With r2SCAN+rVV10, we obtain for the reaction Hf(OiPr)4 → Hf(OiPr)3* + OiPr* (Hf(OiPr)4 = tetraisopropoxohafnium) on a-HfO$_2$ with a surface OH coverage of 6.7 per nm² (2.39 nm² cell) (remark: one patch of a glass that a learned potential made; other bonds change too; the saddle may be that of another motion) a Hf-O distance at the transition state (a bond that the reaction forms, shorter of two) of 2.09 Å, a Hf-O distance at the transition state (a bond that the reaction forms, longer of two) of 2.23 Å, a Hf–O separation at the saddle point for the bond that breaks of 3.26 Å and a lower bound for the imaginary normal-mode frequency of the first-order saddle point of 69 cm-1.